DFT results

[GGA-PBEsol] ScPd2Al3 in P6/mmm: elastic constant C33 = 286.5 GPa, elastic constant C44 = 71.75 GPa, polycrystalline Poisson's ratio ν (Hill average) = 0.264, polycrystalline longitudinal sound velocity = 6.238 km s⁻¹, vt (polycrystal) = 3.534 km s⁻¹, θD from elastic constants = 460.6 K